First-principles data

Crystal  Case  Functional  Remark  log10(θ) at adsorption-desorption equilibrium for the intact molecule, 250 °C, reactions ignored
amorphous SiO2 film surface with an areal OH density of 4.1/nm²  tricarbonyl(cycloheptatriene)molybdenum adsorbed on a full inhibitor layer of acetic acid (bound by AcOH + OH* → C2H3O2* + H2O; 3.4 per nm²), less one molecule per cell,, A = 1.45 nm², P = 10 Pa  transition-state theory on r²SCAN+rVV10  not checked against measurements; one patch of a glass that a learned potential made; the slab has a lower form; with estimated vibrations  -7.3